Formula & Method & Remark & Result \\
\hline
one adsorbed copper atom on the (110) surface of Cu & transition-state theory on RPBE with r2SCAN+rVV10's prefactor & the same calculation in r2SCAN+rVV10 missed its lab check on barriers & single-path hopping rate in the most favorable direction at 25 °C 6.7e+07 s⁻¹; single-path hopping rate in the most favorable direction at 100 °C 5.5e+08 s⁻¹; single-path hopping rate in the most favorable direction at 250 °C 6.1e+09 s⁻¹; single-path hopping rate in the most favorable direction at 400 °C 2.3e+10 s⁻¹ \\
Sb/Ru(0001) (single adatom) & transition-state theory on RPBE with r2SCAN+rVV10's prefactor & the same calculation in r2SCAN+rVV10 missed its lab check on barriers & single-path hopping rate in the most favorable direction at 25 °C 6e+09 s⁻¹; single-path hopping rate in the most favorable direction at 100 °C 1.9e+10 s⁻¹; single-path hopping rate in the most favorable direction at 250 °C 7.1e+10 s⁻¹ \\